Computed values

r2SCAN+D3(BJ) predicts that W$_4$S$_3$Se$_5$ (P3m1) ((0001) plane strained biaxially by +2.4%, remaining dimensions unchanged) has an energy relative to the unstrained cell of 18.10 meV/atom and a mean in-plane stress, positive in tension of 5.905 GPa.

PET-OMat-S (machine-learned potential) gives Zn$_2$GeSiN$_4$ (I$\bar{4}$2m) a shear modulus (Hill average) of 104.9 GPa, a Young's modulus (Hill average) of 263.1 GPa, an elastic constant C11 of 264.9 GPa, an elastic constant C12 of 142.9 GPa, an elastic constant C13 of 128.7 GPa and an elastic constant C33 of 278.0 GPa.